Computed values

Task: estimate the SevenNet-l3i5 (machine-learned potential) result for the iridium cobalt silicide IrCoSi₂ [P2₁].
Answer: volume 12.3 Å3/atom

Q: What does DFT (LDA) give for ordered Sn₀.₅Si₀.₅Pb [P3m1]?
A: The volume is 32.3 Å3/atom.

Task: estimate the PET-MAD-S 1.6 (machine-learned potential) result for CsRb [P21/m].
Answer: volume 108.0 Å3/atom

Task: estimate the PET-OMat-S (machine-learned potential) result for the cobalt nickel boride Co₃NiB₂ [Fmm2].
Answer: volume 8.7 Å3/atom

Task: estimate the DFT-PBE result for CdHgSSe [R3m].
Answer: volume 28.6 Å3/atom

Q: What does DFT (r2SCAN) give for CdAs₂ (cadmium diarsenide) [I4₁22]?
A: The volume is 25.4 Å3/atom.

Task: estimate the DFT-PBE result for ordered VTa₀.₅Nb₀.₅O₄ [Immm].
Answer: volume 11.2 Å3/atom

Task: estimate the PET-MAD-S 1.6 (machine-learned potential) result for ordered Ta₀.₅Nb₁.₅GeSe [C2].
Answer: volume 17.6 Å3/atom

Q: What does rigid-ion Morse (force field) give for Sr2ZrTiO6 [I4/m]?
A: The volume is 13.1 Å3/atom.

Task: estimate the PET-MAD-S 1.6 (machine-learned potential) result for ordered Al₀.₂₅Ga₀.₇₅As [Cm].
Answer: volume 22.9 Å3/atom

Q: What does DFT-PBEsol give for Cd5S3SeTe [R3m]?
A: The volume is 27.2 Å3/atom.

Q: What does DFT-PBEsol give for ordered Sn₀.₂₅Si₀.₇₅ [I-42d]?
A: The volume is 18.0 Å3/atom.